DFT results

r²SCAN on HSE06 geometries gives the C–Ti complex (C<sub>O</sub>–Ti<sub>Hf</sub>) in ferroelectric orthorhombic HfO<sub>2</sub> (charge +1, spin 1/2, on the O site with 3 Hf at a mean 2.10 Å, about C1 symmetry, nucleus: Hf with 7 O at 2.09 to 2.27 Å, 3.11 Å from the atom with the most spin) (remark: hardly checked against measurements for such a metal; this charge is never the stable one; the electron may be partly the host's own; the isotropic part lacks core polarization) a ¹⁷⁷Hf Fermi contact hyperfine interaction of 19.5 MHz and a ¹⁷⁷Hf dipolar HFC A<sub>dip</sub> (A∥ = A<sub>iso</sub> + 2A_dip) of 1.35 MHz.
DD-PBE0 on HSE06 geometries gives the C–Ti complex (C<sub>O</sub>–Ti<sub>Hf</sub>) in ordered Hf<sub>0.5</sub>Zr<sub>0.5</sub>O<sub>2</sub> in Pc, monoclinic (polar orthorhombic phase, Hf and Zr in alternate (001) planes, charge -1, spin 1/2, on the O site with 2 Hf and 1 Zr at a mean 2.11 Å, about C1 symmetry, nucleus: Hf with 6 O at 2.04 to 2.27 Å and 1 C at 2.25 Å, 2.25 Å from the atom with the most spin) (remark: hardly checked against measurements for such a metal; this charge is never the stable one; the isotropic part lacks core polarization) a ¹⁷⁷Hf Fermi contact hyperfine interaction of -5.91 MHz and a ¹⁷⁷Hf dipolar HFC A<sub>dip</sub> (A∥ = A<sub>iso</sub> + 2A_dip) of 0.81 MHz.